DFT results

| compound | space group | system | observed | functional | remark | result |
|---|---|---|---|---|---|---|
| hexagonal ZrPH | P6_3/mmc, No. 194 | - | - | PBE | - | density 5.25 g/cm³; energy above competing phases 19 meV/atom; cohesive energy 4.92 eV/atom; states at Fermi level 0.02 per eV per atom |
| orthorhombic MgBeTe2 | Pna2_1, No. 33 | - | - | HSE06 | - | theoretical least direct gap 3.25 eV |
| tetragonal EuMg3SiN4 | I4_1/a, No. 88 | - | - | r2SCAN | - | density 4.59 g/cm³; energy above competing phases -10 meV/atom; cohesive energy 4.64 eV/atom |
| TlCr5S8 | C2/m | - | - | r2SCAN | - | largest atomic moment 2.73 μB; magnetisation 0.00 T; lead of parallel spins over the best other order -12 meV per magnetic atom |
| monoclinic K2LiMnF6 | C2/m, No. 12 | - | - | r²SCAN+U | the magnetic order is undecided | largest atomic moment 3.29 μB; magnetisation 0.35 T; lead of parallel spins over the best other order 0.0 meV per magnetic atom |
| Mg5V4O9 | Immm | - | - | r2SCAN | - | largest atomic moment 2.12 μB; magnetisation 0.00 T; lead of parallel spins over the best other order -295 meV per magnetic atom |
| cubic LuPtSn | F-43m, No. 216 | - | - | r2SCAN | - | energy of formation -1.12 eV per atom |
| WC | Pmma | - | WC (P-6m2): band gap 0 eV (a metal, no gap) | PBE | - | theoretical band gap 0.00 eV |
| tetragonal Fe2O(AsO4) | I4_1/amd, No. 141 | - | - | r2SCAN | - | energy of formation -1.48 eV per atom |
| orthorhombic TaW2 | Fmmm, No. 69 | - | - | r2SCAN | - | shear modulus 111 GPa; Young's modulus 295 GPa |
| trigonal Li6MgSi2 | P3m1, No. 156 | - | - | PBE | - | theoretical band gap 0.00 eV |
| monoclinic RbY3Te5 | P2_1/m, No. 11 | non-spin-polarized | - | r²SCAN+rVV10 | - | theoretical least direct gap 1.11 eV |
| trigonal Mo3SeBr7 | P3m1, No. 156 | - | - | r²SCAN+U+rVV10 | - | spin polarisation of a current along its best direction 0.0 %; largest altermagnetic splitting 0.00 eV; mean altermagnetic splitting 0.000 eV |
| monoclinic WRe2Ni2Os | P2_1/m, No. 11 | - | - | r2SCAN | - | net moment 0.00 μB per atom |
| Au3AsSe | R3m | - | - | r²SCAN+D4 | - | density 11.05 g/cm³; states at Fermi level 0.105 per eV per atom |
| tetragonal NbI4F | I4/m, No. 87 | - | - | r²SCAN+rVV10 | - | density 5.11 g/cm³; cohesive energy 3.31 eV/atom |